At the WC level, hexagonal LaNi in P6_3/mmc, no. 194 shows a computed electronic band gap of 0.00 eV. Experiment gives LaNi (Cmcm) a band gap of 0 eV (a metal, no gap).

At the PBEsol+DMFT level, hexagonal MnIr3 in P6_3/mmc, no. 194 (remark: not the ground state) shows a computed electronic band gap of 0.00 eV.

At the PBEsol+D3 level, a 2D form of CdBr2 shows a computed electronic band gap of 3.25 eV.

According to GW (G0W0@PBEsol), YBiIn2O6 in P-3m1 (1 + 1 superlattice) has a computed electronic band gap of 2.14 eV.